Computed values

HSE06+D3 run on C5H10N10O2 [P-1, No. 2], under 2 GPa finished: calculated VBM–CBM gap = 4.57 eV
HSE run on IrAsTe [Pca21], -0.75% uniaxial strain along [010] finished: calculated VBM–CBM gap = 1.40 eV
WC run on BaHgIn [C2/m, No. 12] finished: calculated VBM–CBM gap = 0.00 eV
OFR2 run on Ta2Fe3Al [P4/mmm, No. 123] finished: calculated VBM–CBM gap = 0.00 eV